- hexagonal GaTe (P63/mmc), Ta substituting for Te, 1 in 16: vdW-DF3-opt1 (remark: doubtful: it includes the strain energy of another functional's geometry) substitution energy 4.11 eV
- tetragonal Y$_2$ScAs$_2$ (P4/mbm), substitutional P on the As site, 1 in 12: r2SCAN substitution energy -0.10 eV
- trigonal SbTe (P$\bar{3}$m1), substitutional Be on the Sb site (site 2 of 3), 1 in 18: r2SCAN+rVV10 substitution energy 0.21 eV
- orthorhombic In$_2$GaAl$_4$P$_7$ (Imm2), substitutional Tl on the In site, 1 in 4: LDA (remark: doubtful: it includes the strain energy of another functional's geometry) substitution energy 0.89 eV
- orthorhombic LaYO$_3$ (Pnma), substitutional As on the O site (4-fold site), 1 in 24: PBEsol substitution energy 7.39 eV
- cubic Ca$_3$AlO (Pm$\bar{3}$m), substitutional Zn on the Ca site, 1 in 24: r2SCAN (remark: doubtful) substitution energy 1.91 eV
- TiSi2-type RuAl$_2$, substitutional In on the Ru site, 1 in 8: HSE06 (remark: doubtful: it includes the strain energy of another functional's geometry) substitution energy 5.87 eV
- CsLaSTe (R3m), Lu substituting for La, 1 in 13: r2SCAN+rVV10+SOC (remark: doubtful: it includes the strain energy of another functional's geometry) substitution energy 0.74 eV
- Y2Sc3InN6 (P2/m), As substituting for N (next to 4 Sc and 2 Y), 1 in 12: PBEsol substitution energy 3.47 eV
- monoclinic Sb$_2$AsS$_2$ (C2/m), substitutional Ni on the Sb site (3-fold site), 1 in 12: SevenNet-0 (machine-learned potential) (remark: doubtful: it includes the strain energy of another functional's geometry) substitution energy 0.73 eV
- cubic MgRh$_2$In (Fm$\bar{3}$m), substitutional Pt on the Rh site, 1 in 16: PBEsol substitution energy -0.47 eV
- Rb2LaOsO6 (Fm-3m), Ba substituting for La, 1 in 4: BEEF-vdW substitution energy 2.56 eV
- tetragonal MgZr$_4$Cu (P4/mmm), substitutional Ca on the Mg site, 1 in 4: BLYP (remark: doubtful: it includes the strain energy of another functional's geometry) substitution energy 0.78 eV
- orthorhombic Cu$_3$NbS$_2$Te$_2$ (Cmm2), substitutional Cl on the Te site, 1 in 8: MACE-MPA-0 (machine-learned potential) substitution energy -0.57 eV
- ZnSiO$_3$ ilmenite, substitutional Fe on the Zn site, 1 in 8: HSE06 (remark: doubtful: it includes the strain energy of another functional's geometry) substitution energy -0.14 eV
- rhombohedral Sc$_2$GeSe$_4$ (R3m), substitutional Br on the Se site (site 1 of 4), 1 in 16: LDA (remark: doubtful: it includes the strain energy of another functional's geometry) substitution energy -0.72 eV
- rhombohedral LaIrNi$_2$ (R3m), substitutional Mn on the Ir site, 1 in 8: MACE-MPA-0 (machine-learned potential) substitution energy 1.07 eV
- monoclinic Mg$_3$Zn$_4$O$_7$ (C2), substitutional N on the O site (site 3 of 4), 1 in 14: r2SCAN substitution energy 5.33 eV
- CaCo2Ga3 (Cmcm), Cd substituting for Ga (9-fold site), 1 in 12: PBEsol substitution energy 1.40 eV
- cubic Cu$_3$AsS$_4$ (P$\bar{4}$3m), substitutional Mo on the As site, 1 in 4: r2SCAN+SOC substitution energy -1.49 eV
- hexagonal Bi$_2$Ge$_3$O$_9$ (P6$_3$/m), substitutional In on the Ge site, 1 in 6: PBEsol substitution energy 2.68 eV
- monoclinic TiNb$_2$C$_2$ (C2/c), substitutional Ag on the Ti site, 1 in 6: BLYP (remark: doubtful: it includes the strain energy of another functional's geometry) substitution energy 4.00 eV
- C15 ZrMo2 (Fd-3m), Nb substituting for Zr, 1 in 8: r2SCAN substitution energy 0.61 eV
- SrAuAs (P63/mmc), Ge substituting for As, 1 in 8: MS-PBEl (remark: doubtful) substitution energy 0.69 eV